Calculated properties

ZnAgLa in C2/m; r2SCAN; average volume per atom 23.3 Å3/atom